First-principles data

crystal	case	theory	remark	result
hafnon (hafnium(IV) silicate)	Va(O)-Va(Si) pair, charge -3, spin 1/2, about Cs symmetry, nucleus: O with 2 Hf at 1.92 to 1.98 Å, 4.51 Å from the atom with the most spin	DD-PBE0 on HSE06 geometries	-	a_iso(¹⁷O) -5.16 MHz; A_dip(¹⁷O) (A∥ = A_iso + 2A_dip) -2.72 MHz; ¹⁷O NQCC 1.62 MHz; Voronoi spin population of the atom 0.037 electrons
individual molybdenum atom on otherwise adsorbate-free silicon (100) with rows of buckled dimers forming a p(2×2) structure	before reaction with the surface	GGA-PBEsol	the same calculation in r2SCAN+rVV10 missed its lab check	adatom binding energy Eb, free-atom reference (positive = bound) 5.61 eV